Formula; Symmetry; Case; Theory; Lowest optical phonon at the zone centre (negative if imaginary) [cm⁻¹]
Ba2InNbO6; P4/mmm; +3% biaxial strain in the (001) plane; SevenNet-l3i5 (machine-learned potential); -308.9
Pb2HfTiO6; R3m; -; MACE-MPA-0 (machine-learned potential); -30.94